According to r2SCAN+rVV10, Mg3WN4 (I-42m) has a shear modulus of 67 GPa and a Young's modulus of 172 GPa.

According to r2SCAN, Ti2Ru4SnGe (P4/mmm, No. 123) has a shear modulus of 128 GPa and a Young's modulus of 325 GPa.

At the r2SCAN+rVV10 level, Ra2Ba2O(O2)3 (P2/m, No. 10) shows a shear modulus of 38 GPa and a Young's modulus of 97 GPa.

At the PBEsol level, Ga2SiTe (P-4m2, No. 115) shows a shear modulus of 33 GPa and a Young's modulus of 82 GPa.

According to r2SCAN, In4Sn3O12 (P-1, No. 2) has a shear modulus of 69 GPa and a Young's modulus of 185 GPa.

At the r2SCAN level, MoPt2 (Immm, No. 71) shows a shear modulus of 146 GPa and a Young's modulus of 377 GPa.

At the r2SCAN+rVV10 level, CaRh(OH)Te2 (P3m1, No. 156) shows a shear modulus of 30.7 GPa and a Young's modulus of 79.6 GPa.

At the r2SCAN level, Ti2OsPd2 (I4/mmm) shows a shear modulus of 81.8 GPa and a Young's modulus of 217 GPa.